Calculated properties

At the GGA-PBEsol level, GaInSc2O6 [R3, rhombohedral] (R3 order with 75% unlike pairs) (remark: doubtful: it includes the strain energy of another functional's geometry) shows an energy relative to the R3 ordering with 100% unlike pairs of -6.851 meV/atom.